Simulation summary

With hybrid DFT (HSE06), we obtain for C on O's site with added H near the interface of amorphous SiO2 on β-Ga2O3(-201) (interface 1, 3.2 Å deep in β-Ga₂O₃) (remark: one site in one model; a metastable level; the passivant doesn't stay bonded at the defect; includes a wider rearrangement of the stack; an unsure charge correction; its depth differs with its charge; this method missed its lab check) a transition level above valence band of β-Ga2O3 (+7/+5) of 3.35 eV.
Calculations on an O vacancy with 2 N in place of 2 O beside it near the interface of amorphous Al2O3 on β-Ga2O3(-201) (interface 1, 1.1 Å deep in β-Ga₂O₃) with DFT (r2SCAN) (remark: one site in one model; the defect moves or rebonds away from this site; includes a wider rearrangement of the stack; the same calculation in HSE06 missed its lab check) yield a transition level above valence band of β-Ga2O3 (+1/0) of 1.70 eV.